formula & symmetry & case & theory & remark & defect formation energy [eV] \\
\hline
NiAuSn4 & P4/mmm & neutral C interstitial, 24-atom cell, from the pure elements & hybrid DFT (HSE06) & doubtful: it includes the strain energy of another functional's geometry & 3.59 \\
Ga5InP3Sb3 & P1 & neutral antimony vacancy (VSb) (site 3 of 3), relative to the pure elements, supercell of 24 atoms & TM & doubtful: it includes the strain energy of another functional's geometry & 2.47 \\